First-principles data

- cubic K2Se (111)/rhombohedral RhF3 (01-12): r2SCAN+rVV10 work of separation 1.09 J/m², shortest distance across 2.45 Å, interface dipole -4.83 eV
- 4H-SiC channel with an a-Ti0.6Hf0.4O2 dielectric: DFT (r2SCAN) (remark: a learned potential made the glass) insulator density 5.607 g/cm³, insulator's optical permittivity 4.509